Computed values

Within GGA-PBE, orthorhombic Al2SeS [#31] (ε_[001] = +1%, uniaxial) is found to have a low-frequency dielectric constant of 9.3.
cubic Rb2SiF6 [#225] (ε_[111] = -1%, uniaxial) was studied in GGA-PBEsol, where its low-frequency dielectric constant equals 5.4.
Within GGA-PBEsol, trigonal Sc2InN3 [#164] is found to have a low-frequency dielectric constant of 45.7.
Within GGA-PBEsol, rhombohedral MgZnO2 [#160] (biaxial ε_∥ = -1.6%, (0001) plane) is found to have a low-frequency dielectric constant of 7.3.
Within LDA, Al5InSb6 [P31m] (remark: doubtful) is found to have a low-frequency dielectric constant of 13.5.
Sc2O3 [P-3m1] was studied in GGA-PBE, where its low-frequency dielectric constant equals 30.7. Experiment gives Sc2O3 (phase not stated) a static permittivity of 14 (single crystal, 298 K, 50 Hz to 50 kHz).
LiNbO3-type MgSiO3 (biaxial ε_∥ = -2.4%, (0001) plane) was studied in GGA-PBE, where its low-frequency dielectric constant equals 12.1. Experiment gives unstrained MgSiO3 (phase not stated) a static permittivity of 6 (ceramic, at 1 MHz).
Within GGA-PBEsol, ZrSiC2 [R3m] (+0.75% uniaxial strain along [0001]) (remark: doubtful) is found to have a low-frequency dielectric constant of 21.0.
Within GGA-PBEsol, rhombohedral GaP [#166] (biaxial ε_∥ = +0.5%, (11-20) plane) (remark: doubtful) is found to have a low-frequency dielectric constant of 13.9. In experiments on unstrained GaP (zincblende, F-43m), the static permittivity is 10.86 (75.7 K, low-frequency capacitance).
tetragonal GaAl3N4 [#115] (P = 15 GPa) was studied in GGA-PBEsol, where its low-frequency dielectric constant equals 8.2.
trigonal Al3P2As [#156] (ε_[0001] = -3.6%, uniaxial) was studied in GGA-PBE, where its low-frequency dielectric constant equals 10.7.
ScInAlN3 [P3m1] (+0.5% biaxial strain in the (0001) plane) was studied in GGA-PBEsol, where its low-frequency dielectric constant equals 35.0.
Within GGA-PBEsol, trigonal Ga2AlP3 [#156] is found to have a low-frequency dielectric constant of 12.0.
Within PBE+D3(BJ), trigonal Mo2S3Se [#156] (ε_[11-20] = +1%, uniaxial) (remark: doubtful) is found to have a low-frequency dielectric constant of 13.6.
Within GGA-PBEsol, rhombohedral Li2TaNbO6 [#146] (P = 8 GPa) is found to have a low-frequency dielectric constant of 35.3.
Within PBEsol+D3(BJ), cubic LiH [#225] (ε_[111] = -1.6%, uniaxial) is found to have a low-frequency dielectric constant of 12.7. When unstrained LiH (Fm-3m) is measured, the static permittivity is 12.9 (298 K, 7Li isotope).